tI32-BaGe<sub>3</sub> | r²SCAN | bulk modulus K 47 GPa
rhombohedral ordered MgSe<sub>0.5</sub>S<sub>0.5</sub> [R-3m] | r²SCAN | magnetic moment 0.0 Bohr magnetons per atom
monticellite (calcium magnesium orthosilicate) [Pnma] | r²SCAN | bulk modulus K 111 GPa [experimental value: bulk modulus = 113 GPa (olivine, single crystal, 300 K, isothermal, K' fixed at 4, natural sample with minor Fe, high-pressure X-ray diffraction)]
Cu2MgSnTe4 [I-42m] | r2SCAN+rVV10 | density ρ 5.49 g/cm^3 | energy above the convex hull of competing phases 28 meV per atom | cohesive energy of the solid 3.30 eV atom⁻¹
hexagonal Zn<sub>2</sub>Co<sub>3</sub>O<sub>8</sub> [P6<sub>3</sub>mc] | r²SCAN (remark: the magnetic order is undecided) | max. atomic moment 0.65 Bohr magnetons | volume magnetization μ<sub>0M</sub> 0.28 T | lowest energy among non-FM spin configurations, referenced to FM 0.0 meV per magnetic atom
monoclinic calcium pyrotantalate [P2<sub>1</sub>] | r²SCAN | formation enthalpy -3.3 eV atom⁻¹
tetragonal W<sub>2</sub>Al(1 1 0) surface [I4/mmm] | r²SCAN | electron work function 5.0 eV
MgNi2Si2 [Cmcm], (113) surface, no spin | r²SCAN | E<sub>surf</sub> 1.2 J m-2